Simulation summary

The band of the wag of NH2 bonded to Hf and Si (the 3rd highest in wavenumber of 3 such; one mode per cell) at the reacting site before the step N-HfCl3* + NH3 → N-HfCl2(NH2)* + HCl (earlier: HfCl4 binds at N-H and loses Cl as HCl) on β-Si3N4(0001) covered with NH2 (6.0 nm⁻²) and NH (6.0 nm⁻²) (1.5 nm² surface cell) was studied in rev-vdW-DF2 (remark: such values missed their lab check in r2SCAN+rVV10; less sure, as it couples to atoms that were held), where its harmonic frequency ω equals 721 cm⁻¹.

Within HSE06, Ca_Al in alpha-Al2O3 (most stable geometry for each charge state) (remark: the supercell may bias an open shell's anisotropy; not checked against measurements) is found to have a biaxial strain coefficient of the formation energy, (001) plane, tensile strain positive, charge state q = 0 of -353 meV/%, a lowest slope of formation energy vs. tensile strain among defect orientations, uniaxial stress along [100], charge 0 of -157 meV/% and a dE_f/dε for uniaxial stress ∥ [100] (ε > 0 in tension, q = 0, max. over orientations) of -105 meV/%.

C trapped at a vacancy of Ta in TaN in P-6m2 (C next to 1 N, host N displaced off the lattice sites) was studied in r2SCAN (remark: rough, from a coarse k-mesh), where its relaxation volume ΔV_rel equals 0.0 Å³.

An O atom (bonded to 1 Ga and 2 Zn; 2.69 Å from the defect) at an O vacancy holding one H (charge -1; as H on metal; the missing O was bonded to 2 Ga and 2 Zn; nearest metals Ga at 1.3 Å, Zn at 1.8 Å, Zn at 2.1 Å, Zn at 3.2 Å and Zn at 3.4 Å) in amorphous Ga-Zn oxide (Ga:Zn = 1:1) was studied in r2SCAN (remark: not checked against measurements; a learned potential made the glass; metals trap two of the electrons, and in HSE06 such forms are almost never as stable as charge +1; without the cell's charged background, about 0.2 eV higher per unit of positive charge; with the core hole its sign may differ), where its initial-state O 1s core-level binding energy shift relative to the O average in the defect-free film equals -0.67 eV and its O 1s binding energy shift in the initial-state approximation, relative to the same atom without the defect equals -0.38 eV.

The reaction O-Hf(C5H5)(OH)2* + H2O → O-Hf(OH)3* + CpH (co-reactant's ligand exchange; following O-H* + HfCp(NMe2)3 → O-Hf(C5H5)(NMe2)2* + HNMe2 and then O-Hf(C5H5)(NMe2)2* + H2O → O-Hf(C5H5)(NMe2)(OH)* + HNMe2 and then O-Hf(C5H5)(NMe2)(OH)* + H2O → O-Hf(C5H5)(OH)2* + HNMe2; the grafted Hf is bonded to one O of the surface) on hydroxylated (101) surface of α-cristobalite SiO2, 4.9 OH nm⁻², all single silanols (1.63 nm² supercell) was studied in rev-vdW-DF2//r2SCAN+rVV10 (remark: r2SCAN+rVV10 missed its lab check on barriers; a higher saddle may lie on the way), where its activation barrier from the adsorbed state equals 1.24 eV, its TS energy vs. separated reactants equals 0.53 eV and its backward barrier from the adsorbed products equals 0.59 eV.

An O atom (bonded to 2 Hf at 2.13 to 2.62 Å and 3 Ti at 2.17 to 2.19 Å; 1.3 Å outside the electrode's outer plane that the polarization points away from) in a stack of orthorhombic Hf0.5Zr0.5O2 capacitor with TiN(111) electrodes was studied in PBEsol ΔSCF on r2SCAN geometries (remark: atoms' shifts narrowly missed their lab check; one small model of the interface; the stack's own moments are left out; the oxide's binding energies are probably too high), where its XPS binding energy of O 1s with respect to the Fermi level, calibrated to a single experimental line equals 531.49 eV.

the gas-phase dissociative ionization e⁻ + Mg(iPr)Cl → MgCl⁺ + iPr + 2 e⁻ was studied in CCSD(T)//ωB97X-D3(BJ) (remark: not checked against measurements), where its thermochemical threshold Eth(0 K) equals 9.94 eV.

the reaction [NbOCl2(OH)(H2O)2](aq) ⇌ [NbOCl2(OH)2(H2O)]⁻(aq) + H⁺(aq) was studied in ωB97M-V/SMD//B3LYP-D4 with 12 explicit outer waters plus a DLPNO-CCSD(T) correction found without them (remark: the same calculation in ωB97M-V/SMD missed its lab check; the method's mean absolute error on like measurements is 1.9 log units), where its pK_a at 25 °C equals 3.8.

the reaction ZrOBr(g) → ZrBr(g) + O(g) was studied in B2GP-PLYP-D3(BJ)//ωB97X-D3(BJ) (remark: not checked against measurements; a ground state's spin is unsure), where its bond strength (BDE, 0 K) equals 8.06 eV.

Within r2SCAN on r2SCAN+rVV10 geometries, a C atom (bonded to 2 O and C, and to Rh of the surface) of intact adsorbed CF3COOH on bare Rh(111) (coverage 1.01 per nm²) is found to have a Bader effective charge of carbon in the ground state of 1.04 e, a final-state Bader charge of C, including the core-hole charge of 0.10 e and an adsorbate Bader electron gain in the core-hole state (overstates charge transfer) of 0.83.

Within LC-ωPBE-D3(BJ)/SMD//B3LYP-D4, aqueous-phase Si–N bond cleavage by H2O, assisted by H3PO4, at the Si(NH2)2-NH linkage of the ring Si(NH2)2NH(SiH2NH)2 (cluster model of silicon nitride) (3 additional explicit water molecules, 1 M etchant, associative mechanism) (remark: this method missed its lab check) is found to have a ΔG‡ of TS4 (H transfer) measured from the separated reactants at 25 °C of -28.3 kJ mol⁻¹, a Gibbs free energy of the fourth intermediate (adduct) relative to the separated reactants at 25 °C of -41.8 kJ mol⁻¹, a ΔG(TS5, Si-N breaking) at 25 °C relative to separated reactants of -24.4 kJ mol⁻¹ and a ΔG(separated reactants → product complex) at 25 °C of -90.5 kJ mol⁻¹.

one titanium atom replacing a host atom in the outermost atomic plane of the stepped (321) face of molybdenum was studied in rev-vdW-DF2, where its h_Ti above the clean-surface top atomic plane equals 0.09 Å, its Ti displacement from the ideal lattice site equals 0.09 Å, its closest titanium–molybdenum contact distance equals 2.62 Å, its Ti Bader charge equals 0.79 e and its largest shift in a host atom's position equals 0.03 Å.

The reaction O-H* + HfCp(NMe2)3 → O-Hf(C5H5)(NMe2)2* + HNMe2 (HfCp(NMe2)3 = (cyclopentadienyl)tris(dimethylamido)hafnium) at a full inhibitor layer of butylamine (bound by BuNH2 + OH* → C4H10N* + H2O; 4.2 per nm²), less one molecule per cell, on a-HfO2 with a surface OH coverage of 6.7 per nm² (in-plane cell area 1.19 nm², pressure of the gas 10 Pa) was studied in transition-state theory on r2SCAN+rVV10 (remark: not checked against measurements; a surface atom is drawn up, over an unknown barrier; from a constrained structure, not a true saddle; one patch of a glass that a learned potential made; the separated products may be too high; the top may be a constrained point on the way into the layer; with estimated vibrations), where its log10 of the net rate per site in s⁻¹ at 150 °C, ignoring competing reactions equals -15.7, its log10 of the net rate per site in s⁻¹ at 250 °C, ignoring competing reactions equals -14.1 and its log10 of the net rate per site in s⁻¹ at 350 °C, ignoring competing reactions equals -13.0.

F substituting for O at the 180° domain wall on (010) in ferroelectric orthorhombic (Pca2_1) Hf0.5Zr0.5O2 (cations ordered in alternating (001) layers, Pbca-type wall reversing the tetragonal pattern but keeping polar-layer registry, q = +1 defect on a 4-coordinate O site, (0.25, 0.25, 0.25) in the paraelectric parent cell, one per 53 Å² of wall, switching path with O going through the cation plane) was studied in PBEsol on r2SCAN+rVV10 geometries (remark: not checked against measurements; uncorrected for its images' field, which can attract the wall), where its ΔE‡ of the domain-wall step through the defect, easier direction equals 0.810 eV, its ΔE‡ of the domain-wall step through the defect, harder direction equals 0.838 eV, its overall energy barrier for the domain wall to pass the defect, easier direction equals 0.845 eV and its overall barrier to wall passage through the defect, higher-barrier direction equals 0.854 eV.

Within PBEsol on r2SCAN+rVV10 geometries, anatase TiO2 with 3 Ga for Ti and 3 Ta for Ti in 8 formula units (one quasi-random cell, stress-free, space group P1, the ideal anatase cell's axes a ≤ b) (remark: not checked against measurements) is found to have a mean Ta Born charge Z* parallel to a of 6.52 e, a ⟨Z*bb⟩ of Ta of 7.23 e, an average Born effective charge of Ta along the c axis of 5.94 e, a mean Ti Born charge Z* parallel to a of 5.86 e, a ⟨Z*bb⟩ of Ti of 6.87 e and an average Born effective charge of Ti along the c axis of 4.77 e.

a ferroelectric Pca2_1 HfO2(001) film sandwiched between C-terminated TaC(111) electrodes under short-circuit conditions (8 cation planes thick, rock-salt TaC strained to fit the film, single domain, polarization counted from cubic fluorite, planes counted from the interface that the polarization points away from) was studied in r2SCAN+rVV10 (remark: not checked against measurements; an electrode reconstructed; an interface reacted), where its mean Bader charge per cation in cation plane 1 equals 2.56 e, its mean Bader charge per cation in cation plane 2 equals 2.65 e, its mean Bader charge per cation in cation plane 3 equals 2.65 e, its mean Bader charge per cation in cation plane 4 equals 2.65 e, its mean Bader charge per cation in cation plane 5 equals 2.66 e and its mean Bader charge per cation in cation plane 6 equals 2.65 e.

Within optB88-vdW//rev-vdW-DF2, the step in which adsorbed CH3C(C)C(C)CH3 and adsorbed O react to give adsorbed CH3C(C)C(C)CH2 and adsorbed OH on Ru(0001) (remark: the same calculation in rev-vdW-DF2 missed its lab check) is found to have an ETS − EIS, with the reactants adsorbed separately as the initial state of 1.52 eV.

RuCp2 adsorbed on fluorinated rutile TiO2(110), with 5.2 terminal F and 5.2 bridging F per nm² (molecularly adsorbed at 0.87 per nm²) was studied in rev-vdW-DF2//r2SCAN+rVV10 (remark: not checked against measurements; its spin isn't that in which it was relaxed; the gap nearly closes, so it's sensitive to the cell and method; depends on the slab's thickness; the surface is metastable, as it has a lower form), where its adsorption energy, defined as E(adsorbate/surface) − E(surface) − E(free adsorbate) equals -0.95 eV.

the aqueous H2O2 etch step on an oxidized Ta nitride surface (cluster TaO(OH)2-NHTaO(OH)2, Ta-N bond broken, O-O bond kept) (3 extra explicit H2O, [etchant] = 1 M, incoming ligand coordinates to the metal first) was studied in ωB97M-V/C-PCM//B3LYP-D4 (remark: this method missed its lab check; includes the metal's uptake of water; the metal may hold too few waters; forms with a further bridge, which can be much lower, were left out), where its Gibbs energy change ΔG for forming the prereaction complex from the separated reactants at 25 °C equals -75.4 kJ mol⁻¹, its ΔG_TS1 relative to the sum of the isolated reactants (Ta–O bond making, T = 25 °C) equals -80.4 kJ mol⁻¹, its ΔG of the first intermediate (bond unbroken, new non-aqua ligand on the metal) vs. separated reactants at 25 °C equals -101.1 kJ mol⁻¹, its Gibbs energy ΔG at 25 °C of transition state 2 (2 hydrogen transfers) referenced to infinitely separated reactants equals -107.5 kJ mol⁻¹, its ΔG of the second intermediate vs. separated reactants (bond intact, new ligand other than H2O on the metal, 25 °C) equals -122.5 kJ mol⁻¹ and its ΔG(separated reactants → product complex) at 25 °C equals -140.6 kJ mol⁻¹.

Within HSE06, a Si vacancy with added 2 H near the interface of HfO2/SiO2 on Si0.75Ge0.25(001) strained to Si (d = 3.1 Å into Si0.75Ge0.25, measured from interface 1 (SiO2 on the upper (001) face of Si0.75Ge0.25)) (remark: one site in one model; this method missed its lab check) is found to have a defect transition level (0/-1) above EV of Si0.75Ge0.25 of 0.72 eV.

an antiparallel bilayer of SnSe2 in AbC AcB stacking (under a vertical pressure of 2 GPa, sites lettered from the bottom, anions in capitals) was studied in rev-vdW-DF2 (remark: not checked against measurements), where its out-of-plane potential difference (top minus bottom, in vacuum) equals 45.1 mV, its interlayer shear frequency ωS in the rigid-layer model equals 25.4 cm⁻¹, its interlayer breathing mode frequency in the rigid-layer approximation equals 39.4 cm⁻¹ and its ΔV (electrostatic potential averaged over atomic sites, top layer − bottom layer) equals 51.3 mV.

Within ωB97M-V//ωB97X-D3(BJ), the gas-phase dissociative ionization e⁻ + MoF5(NHMe) → MoF5⁺ + NHMe + 2 e⁻ (remark: not checked against measurements) is found to have a thermochemical threshold Eth(0 K) of 12.21 eV.

Within rev-vdW-DF2, SiI4 adsorbed on (112)-oriented, Si-terminated tetragonal MoSi2 after predeposition of 7.3 Si atoms per nm² (supercell area of 1.24 nm²) (remark: the search may have missed a lower arrangement of the layer) is found to have a max. I-Si bond length (adsorbate) of 2.49 Å.

Within PBEsol on HSE06 geometries, interstitial Ti in diamond cubic Si in Fd-3m (charge +1, spin 3/2, about Td symmetry, nucleus: Si with 4 Si at 2.35 to 2.36 Å, 5.95 Å from the atom with the most spin, mean of 12 alike) (remark: the isotropic part lacks core polarization) is found to have a ²⁹Si Fermi contact term of -3.81 MHz and a ²⁹Si dipolar hyperfine coupling T (A∥ = a_iso + 2T) of -0.28 MHz.

Within r2SCAN, an N DB (two Si backbonds) + H near the Si2N2O/Si(001) interface (d_int = 0.4 Å (in a-Si2N2O, from interface #1)) (remark: one site in one model; a lower structure may be missing; not checked against measurements) is found to have a binding energy (positive if bound) relative to interstitial H 4.5 Å into the amorphous Si2N2O (Fermi level at the VBM of Si) of -0.62 eV.

the decomposition of the CuO adsorbate to Cu and O adatoms on copper (111) was studied in rev-vdW-DF2 (remark: this method missed its lab check; the saddle has no imaginary mode on a rigid slab), where its forward activation barrier from the adsorbed reactant equals 0.09 eV.

a free-standing (111) slab of cubic (Fm-3m) ZrO2 with 5 cation layers (in-plane lattice relaxed, with areas as cut, bare, held to its symmetry) was studied in LDA on r2SCAN+rVV10 geometries (remark: not checked against measurements), where its ΔE_bulk of the parent phase relative to the m-phase (P21/c) equals 94.9 meV per cation.

6-atom titanium cluster on an unsupported MoS2 monolayer with one out of 16 upper-layer S atoms missing (energetically best arrangement flat on the substrate) was studied in r2SCAN+rVV10 (remark: the flat form isn't level), where its shortest Ti-Ti bond length in the cluster equals 2.46 Å, its d_min(S_surf) equals 2.28 Å, its total Bader charge of the cluster equals 4.65 e, its net spin magnetisation of the cluster by Hirshfeld partitioning equals 1.7 μB and its binding energy of the cluster to the surface, relative to the free cluster in the same frozen geometry (positive if bound) equals 13.66 eV.

the aqueous wet-etch step in which two HF together break the Si-O bond of the SiO2 model Si(OSiH3)2(OH)-OSiH3 (3 additional explicit water molecules, 1 M preassociated etchant, associative pathway) was studied in ωB97M-V/C-PCM//B3LYP-D4 (remark: this method missed its lab check), where its ΔG‡ at 25 °C (maximum rise in G from the reactants or any prior minimum) equals 72.2 kJ mol⁻¹ and its log10 of the reaction rate per bond in 1/s from the Eyring equation at 25 °C with the preassociated etchant complex at 1 M equals 0.1.

Within HSE06 on r2SCAN geometries, an In atom (bonded to 5 O and 1 H; to 6 O without the defect; 2.03 Å from the defect) at an O vacancy holding two H (charge 0; as two H on metals; the missing O was bonded to 1 In, 1 Ga and 2 Zn; nearest metals Zn at 1.7 Å, Ga at 1.9 Å, Zn at 2.3 Å, In at 2.4 Å and Zn at 3.5 Å) in In-Ga-Zn oxide (amorphous, 1:3:2 metal atomic ratio) (remark: such values missed their lab check, which had only other elements; a learned potential made the glass) is found to have a C_Q(¹¹⁵In) of 152 MHz.

interstitial N at the coincidence interface of tetragonal MoSi2(110) with Ru(0001) (Γ = 1/1.24 atoms/nm², 7:19 interface supercell, twisted by 4.2°, Ru lattice strained 1.6% and 1.3%) was studied in PBEsol (remark: not checked against measurements; an idealized interface, with no sites tried inside the Ru), where its minimum segregation energy over all sites, referenced to an interstitial site in bulk MoSi2 (negative = attractive) equals -2.42 eV.

Within LC-ωPBE-D3(BJ)/SMD//B3LYP-D4, the aqueous cleavage of the B-O bond of [B(OH)2(OOH)-OH]⁻ by H2O2 (keeping its O-O bond) (3 further explicit waters, etchant at 1 mol/L, an alternative to the lowest path found, dissociative path) (remark: this method missed its lab check) is found to have a ΔG‡ at 25 °C (maximum rise in G from the reactants or any prior minimum) of 75.6 kJ mol⁻¹.